DFT results

| formula | case | method | remark | result |
|---|---|---|---|---|
| the aqueous cleavage of the Ge-Si bond of Ge(SiH3)2(OH)-SiH3 (a cluster model of SiGe) by OH⁻ with N(CH3)4⁺ | 3 further explicit waters, etchant at 1 mol/L, its parts already together, associative path | LC-ωPBE-D3(BJ)/SMD//B3LYP-D4 | this method missed its lab check | Gibbs energy of the reactant complex relative to the separated reactants (25 °C) 7.1 kJ/mol; Gibbs energy of the first transition state relative to the separated reactants (Ge-O forms and H transfer, 25 °C) 30.1 kJ/mol; Gibbs energy of the first intermediate relative to the separated reactants (adduct, 25 °C) 25.8 kJ/mol; Gibbs energy of the second intermediate relative to the separated reactants (with the bond broken and a new group on the center, 25 °C) 84.1 kJ/mol; Gibbs energy of the third transition state relative to the separated reactants (H transfer, 25 °C) 92.7 kJ/mol; Gibbs energy of the product complex relative to the separated reactants (25 °C) 0.2 kJ/mol |
| SiCl4_ad on the Si-terminated (112) facet of tetragonal MoSi2 in the presence of 16.9 preadsorbed silicon atoms per nm² | 1.24 nm² of surface per periodic cell | rev-vdW-DF2 | this method missed its lab check on clean surfaces; the surface itself rearranges; the layer rearranges into a lower form than its reference; the layer has a lower arrangement that the search missed | adsorption energy (negative if bound) -0.46 eV; change in adsorption energy from the clean surface (positive if weaker) -0.05 eV |